{"formula": "the reaction Ir(C2H4)2(Cp)* + O* → Ir(cyclo[CCHCHCHCH])(C2H4)2* + OH* on Ir(111) precovered with 7.4 O per nm²", "case": "1.61 nm² cell", "xc": "RPBE//rev-vdW-DF2", "activation barrier from the separately adsorbed reactants [eV]": 0.77}